Calculated properties

- monoclinic BaCaMn₈As₄ (#10): r2SCAN (remark: doubtful: the cells may be in different spin or electronic states, so their differences needn't come from the stated change) cell volume per atom 20.2 A^3/atom
- orthorhombic Rb₂MnBr₄ (#69), under uniaxial strain of -1% in the [001] direction: SevenNet-l3i5 (machine-learned potential) cell volume per atom 35.7 A^3/atom
- monoclinic Ga₄Al₂P₃As₃ (#6), under uniaxial strain of +2.4% in the [100] direction: PBEsol calculated VBM–CBM gap 0.96 eV
- HfMn3Ga8 (P3m1): r2SCAN net magnetization 0.93 μ_B/atom
- Cd4SnSTe4 (R-3m): HSE06 calculated VBM–CBM gap 0.00 eV
- triclinic Mg₄TiSnO₈ (#2): PBEsol cell volume per atom 12.2 A^3/atom
- rhombohedral Pb₄SnSe₂Te₃ (#160): MACE-MPA-0 (machine-learned potential) cell volume per atom 32.7 A^3/atom
- tetragonal Ba₂SrHf₃O₉ (#123): HSE06@PBE calculated min. direct gap 5.654 eV